Computed values

Q: What does r2SCAN+rVV10 give for ZnBe2Te3 (zinc beryllium telluride) [Cc]?
A: The density is 5.34 g/cm³, the energy above competing phases is 9 meV/atom and the cohesive energy is 3.30 eV/atom.

Task: estimate the DFT-r2SCAN result for the (11-20) surface of Mn6Co6Ga3Ge [R-3m].
Answer: work function 4.57 eV